| Crystal | Symmetry | System | Method | Average change in bond distances from the unrelaxed bulk cut to the optimized geometry [%] | Maximum transverse internuclear separation d_max in the wire [angstrom] |
|---|---|---|---|---|---|
| cobalt aluminide (CoAl) | Pm-3m, No. 221 | free-standing [100] NW (diameter 0.96 nm), Al9Co9 per period, 18 atoms in total | GGA-PBEsol | -0.7 | 8.7 |